Computed values

r²SCAN+rVV10 run on a free-standing (011) film of 8 cation layers cut from polar orthorhombic (Pca21) ZrO2, polar axis c, with 1 × (O replaced by NH) on each face per 38 Å² cell (remark: not checked against measurements; it may have no barrier to the lower form; only metastable) finished: mean cation–O bond length for 2-coordinate O on the negatively polarized surface = 2.05 angstrom, mean net atomic charge from Bader analysis for oxygen bonded to 2 cations on the face at the negative end of the polarisation = -1.31 e, mean cation–O bond length for 3-coordinate O on the negatively polarized surface = 2.13 angstrom, mean net atomic charge from Bader analysis for oxygen bonded to 3 cations on the face at the negative end of the polarisation = -1.32 e, mean distance from OH to its 2 neighboring cations at the surface with negative polarization charge = 2.24 angstrom, mean Bader charge on OH bonded to 2 cations at the negative polar face = -0.72 e
r²SCAN+rVV10 run on isolated slab of 4 cation layers cleaved from bulk brookite TiO2 parallel to (210), indexing cell 9.2 Å × 5.4 Å × 5.1 Å, H2O uptake of 4 per 73 Å² per side (remark: not checked against measurements; sensitive to the arrangement of H) finished: average bond length of 2-fold coordinated O at the surface with the higher vacuum level = 1.89 angstrom, mean net atomic charge from Bader analysis for oxygen bonded to 2 cations at the surface with the higher vacuum energy level = -1.12 e, average bond length of 3-fold coordinated O at the surface with the higher vacuum level = 1.97 angstrom, mean net atomic charge from Bader analysis for oxygen bonded to 3 cations at the surface with the higher vacuum energy level = -1.18 e, average bond distance d_avg on the higher-vacuum-level face for OH coordinated by 1 cation = 1.88 angstrom, average Bader charge of OH bonded to 1 cation on the surface with the higher vacuum level = -0.57 e
r²SCAN+rVV10 run on t-Hf0.5Zr0.5O2 (100) slab in vacuum (P42/nmc, 8 cation layers), bare 1×2 slab, Hf and Zr on alternating cation planes, indices based on a 3.6 × 3.6 × 5.2 Å unit cell (remark: not checked against measurements; it may have no barrier to the lower form; only metastable) finished: average M–O_2c bond length at the lower-vacuum-level surface = 2.04 angstrom, mean Bader charge on O atoms coordinated by 2 cations on the lower-vacuum-level face = -1.25 e, average M–O_3c bond length at the lower-vacuum-level surface = 2.16 angstrom, mean Bader charge on O atoms coordinated by 3 cations on the lower-vacuum-level face = -1.31 e
r²SCAN+rVV10 run on isolated slab with 6 metal-atom layers built from bulk Fm-3m HfO2 in the (100) orientation, surface loading of 1 H2O for every 25 Å² of each face (remark: not checked against measurements; the film left that phase as it relaxed, and what it became depends on the search) finished: mean surface M–(μ_2-O) bond distance = 2.00 angstrom, mean QTAIM charge of surface O with 2 nearest-neighbour cations = -1.28 e, mean surface M–(μ_3-O) bond distance = 2.12 angstrom, mean QTAIM charge of surface O with 3 nearest-neighbour cations = -1.34 e, average metal–OH bond length of surface μ_2-OH = 2.15 angstrom, mean Bader charge of surface μ_2-OH = -0.67 e